Calculated properties

- ordered Hf₀.₇₅Ti₀.₂₅Se₂, ultrathin sheet, +1% uniaxial strain in its plane, at right angles to a shortest lattice vector: HSE06 CBM depth below vacuum 5.0 eV
- PtSe₆SnZr, ultrathin sheet, on the lattice of HfZrSnSe6: PBEsol CBM depth below vacuum 5.1 eV
- GaIn₂Se₃, ultrathin sheet, +0.5% uniaxial strain along a shortest lattice vector: WC CBM depth below vacuum 4.0 eV
- IPW, ultrathin sheet, on the lattice of WPBr: PBEsol (remark: doubtful) CBM depth below vacuum 5.7 eV